First-principles data

monoclinic CsNaCoI4 [P2_1/m, no. 11]
functional: r²SCAN+U+rVV10
theoretical energy gap: 2.48 eV

monoclinic Y8Ni2Pd [C2/m, no. 12]
functional: r²SCAN
theoretical energy gap: 0.00 eV

hexagonal Sr2La3Si7 [P-62m, no. 189]
functional: r²SCAN
theoretical energy gap: 0.00 eV

ZnZr6N3 [P21/m]
functional: r²SCAN
theoretical energy gap: 0.00 eV

orthorhombic VO(AsO4) [Pna2_1, no. 33]
functional: r²SCAN
theoretical energy gap: 2.13 eV

monoclinic Li3YSc2Te6 [C2/m, no. 12]
functional: HSE06
theoretical energy gap: 1.34 eV

tetragonal Mg2VF6 [P4_2/mnm, no. 136]
functional: HSE06
theoretical energy gap: 3.89 eV

Ce2WMoN6 [P21/c]
functional: HSE06
theoretical energy gap: 0.00 eV

monoclinic AgWO4 [P2/c, no. 13]
functional: HSE06
theoretical energy gap: 1.32 eV

rhombohedral Li4RaP2 [R-3m, no. 166]
functional: HSE06
theoretical energy gap: 1.31 eV

monoclinic NdYNBr3 [C2/m, no. 12]
functional: HSE06
remark: 4f levels left out
theoretical energy gap: 2.79 eV

triclinic K2CoCr4O14·2H2O [P-1, no. 2]
functional: HSE06
theoretical energy gap: 2.95 eV

hexagonal KCoCl3 [P6_3/mmc, no. 194]
functional: HSE06
theoretical energy gap: 4.30 eV

monoclinic NiPd3Cu6 [P2_1/m, no. 11]
functional: r²SCAN
theoretical energy gap: 0.00 eV

orthorhombic Li2AgPS4 [Pmn2_1, no. 31]
functional: HSE06
theoretical energy gap: 3.66 eV

tetragonal K4GaCl5 [I4/m, no. 87]
functional: HSE06
theoretical energy gap: 4.45 eV